Compound & Symmetry & Case & Method & Remark & ΔEf [eV] \\
\hline
trigonal ZrNb2MoN4 & P3m1 & neutral Zr vacancy, 32-atom supercell, referenced to the pure elements & HSE & doubtful: it includes the strain energy of another functional's geometry & 0.83 \\